Calculated properties

Formula & System & Functional & Remark & Result \\
\hline
clean Cu(100) & one impact of a neutral 25 eV Ar atom, θ = 0° from the surface normal, impact parameters b$_1$ = 0.95 Å and b$_2$ = 1.75 Å (both top-layer Cu), T$_{slab}$ = 0 K, depth = 0 at the topmost host atom, negative above & r2SCAN molecular dynamics & one trajectory, not a mean & kinetic energy of the slab (at 35.8 fs) 9.51 eV; kinetic energy of the slab (at 48.7 fs) 9.18 eV; kinetic energy of the slab (at 87.3 fs) 11.61 eV; kinetic energy of the slab (at 103.9 fs) 9.43 eV; kinetic energy of the slab (at 120.1 fs) 6.58 eV; kinetic energy of the slab (at 152.6 fs) 4.89 eV \\
β-Si$_3$N$_4$(0001), bare and reconstructed & one impact of a neutral 50 eV Ar atom, incident at 75° from the normal, on a line that passes 0.98 Å from N at the top and 1.38 Å from Si 0.6 Å below the top, slab at 0 K, depths below the host's highest atom, negative above it & r2SCAN molecular dynamics & one trajectory, not a mean & kinetic energy of the slab (at 25.9 fs) 0.01 eV; kinetic energy of the slab (at 30.1 fs) 0.02 eV; kinetic energy of the slab (at 53.9 fs) 2.97 eV; kinetic energy of the slab (at 75 fs) 3.99 eV; kinetic energy of the slab (at 99.2 fs) 4.68 eV; kinetic energy of the slab (at 128.1 fs) 5.42 eV \\